Calculated properties

silicon-doped wurtzite AlN (6.25% of the cation sites) with 2.08% compensating cation vacancies, (0001)-oriented film at -2% biaxial strain, single Al44Si3N48 special quasirandom structure, lowest unconstrained polarization-switching path found for 48 formula units; r2SCAN+rVV10; V/N_cation at the transition state 20.36 Å^3; transition-state c/a ratio 1.686; computed band gap (at the transition state) 3.47 eV
praseodymium-doped Hf0.5Zr0.5O2 in the polar Pca2_1 phase, Pr on 6.25% of cation sites with compensating V_O on 1.56% of O sites, σ = 0, single SQS configuration, Hf15Zr15Pr2O63; r2SCAN+rVV10; cell volume normalized per cation site 34.09 Å^3; d_polar, anion average, referenced to fluorite sites 0.278 Å